formula	case	functional	remark	result
Ti(CH3CH(CH3)O)4 adsorbed on Si-terminated C54-TiSi2(111) precovered with 8.8 Si per nm²	supercell area of 1.82 nm²	rev-vdW-DF2	this method missed its lab check on clean surfaces; the search may have missed a lower arrangement of the layer; the clean surface was searched harder than the layer; it binds differently on the clean surface	change in adsorption energy from the clean surface (positive if weaker) 0.16 eV
amorphous In-Ga-Zn oxide (In:Ga:Zn = 1:4:1)	O atom (bonded to 2 Ga and 1 Zn; 3.57 Å from the defect) at interstitial H (charge -1; as a hydroxyl; nearest metals In at 2.4 Å, Ga at 2.5 Å, Ga at 2.7 Å, In at 2.8 Å and In at 2.8 Å)	LAK on r²SCAN geometries	such values missed their lab check; a learned potential made the glass; metals trap two of the electrons, and in HSE06 such forms are almost never as stable as charge +1; includes a lasting rearrangement of the glass	quadrupole coupling C_Q of ¹⁷O 4.54 MHz